DFT results

Crystal; Space group; Case; Method; ⁷³Ge NQCC (eQV_zz/h) [MHz]; EFG asymmetry parameter η; Voronoi spin population of the atom [electrons]; Spin-up minus spin-down p occupation in the atom's PAW sphere [electrons]
rutile GeO2; P42/mnm; Au on Ge's site, charge 0, spin 1/2, about C2h symmetry, nucleus: Ge with 6 O at 1.86 to 1.91 Å, 3.47 Å from the atom with the most spin, mean of 4 alike; HSE06; 19.6; 0.58; 0.001; 0.001